Computed values

Q: What does r2SCAN give for Si3Ge (P-4m2) with Mg on 2.08% of the Si sites (7.5×10²⁰ cm⁻³) (ordered alloy, periodic array of neutral dopants, site beside 2 Si and 2 Ge, at the undoped r2SCAN lattice, site symmetry mm2, no spin-orbit coupling) (remark: not checked against measurements; its carriers are neither clearly free nor bound)?
A: The energy of the conduction valley at 0.33 along Γ→Z above the CBM, undoped host is 0.189 eV and the shift on doping of the conduction valley located 0.33 of the way from Γ to Z relative to the conduction band minimum is 0.012 eV.

Q: What does LAK on r2SCAN geometries give for Si3Ge (P-4m2) with Tl on 2.08% of the Si sites (7.5×10²⁰ cm⁻³) (ordered alloy, periodic array of neutral dopants, site beside 2 Si and 2 Ge, at the undoped r2SCAN lattice, site symmetry mm2, no spin-orbit coupling) (remark: not checked against measurements; another form is close in energy, and other methods may prefer it)?
A: The energy of the conduction valley at 0.33 along Γ→Z above the CBM, undoped host is 0.156 eV and the shift on doping of the conduction valley located 0.33 of the way from Γ to Z relative to the conduction band minimum is 0.003 eV.